Simulation summary

rhombohedral SrVF6 (R-3m, #166), (11-20) plane strained biaxially by +2% by HSE06 → lattice parameter a 7.258 Å, c-axis length 7.061 Å, ρ_calc 4.009 g/cm³, mean nearest-neighbour (NN) spacing 1.926 Å, shortest F–neighbor distance in the first coordination shell 1.798 Å, maximum distance from F to its first-shell neighbors 1.854 Å
BiSF (Pnma) by r²SCAN+D3(BJ) → lattice parameter a 6.696 Å, b 3.915 Å, c-axis length 8.568 Å, ρ_calc 7.690 g/cm³, mean nearest-neighbour (NN) spacing 2.492 Å, average bond length from Bi to its 6 closest atoms 2.614 Å
zinc-blende BeS (F-43m), -1% biaxial strain in the (111) plane by r²SCAN → lattice parameter a 4.846 Å, ρ_calc 2.397 g/cm³, mean nearest-neighbour (NN) spacing 2.095 Å, shortest S–neighbor distance in the first coordination shell 2.095 Å, maximum distance from S to its first-shell neighbors 2.110 Å, (111) out-of-plane strain 0.372 %; vs experiment: unstrained BeS (ZnS type, F-43m): a = 4.87 Å, density = 2.36 g/cm³
stannite copper cadmium tin selenide (I-42m, #121) by r²SCAN → lattice parameter a 5.852 Å, c-axis length 11.47 Å, ρ_calc 5.699 g/cm³, mean nearest-neighbour (NN) spacing 2.471 Å, shortest Se–neighbor distance in the first coordination shell 2.421 Å, maximum distance from Se to its first-shell neighbors 2.661 Å; vs experiment: a = 5.834 Å (tetragonal), density = 5.78 g/cm³ (tetragonal, calculated from X-ray cell)
tetragonal Hf5AlN4 (I4/m, #87), under an applied pressure of 6 GPa by r²SCAN → lattice parameter a 7.389 Å, c-axis length 4.698 Å, ρ_calc 12.63 g/cm³, mean nearest-neighbour (NN) spacing 2.225 Å, mean bond length between the Al site and its 6 nearest neighbours 2.454 Å
Mg3Hg2Te5 (R3m), at 2 GPa by HSE06 → lattice parameter a 4.541 Å, c-axis length 55.10 Å, ρ_calc 5.629 g/cm³, mean nearest-neighbour (NN) spacing 2.764 Å, shortest Hg–neighbor distance in the first coordination shell 2.792 Å, maximum distance from Hg to its first-shell neighbors 2.804 Å
ZnHgO2 (C2/c), -4.5% biaxial strain in the (001) plane by r²SCAN → lattice parameter a 12.03 Å, b 3.001 Å, c-axis length 5.831 Å, ρ_calc 9.659 g/cm³, mean nearest-neighbour (NN) spacing 2.018 Å, shortest Hg–neighbor distance in the first coordination shell 2.011 Å
dolomite-type BaB2SnO6, (0001) plane strained biaxially by -1.5% by r²SCAN → lattice parameter a 4.964 Å, c-axis length 18.03 Å, ρ_calc 4.838 g/cm³, mean nearest-neighbour (NN) spacing 1.573 Å, shortest Sn–neighbor distance in the first coordination shell 2.046 Å, maximum distance from Sn to its first-shell neighbors 2.046 Å